Computed values

Ni2ZrGeN4 (space group Cm, no. 8)
functional: PBEsol
mean distance between the nickel site and the 3 closest atoms: 1.850 Å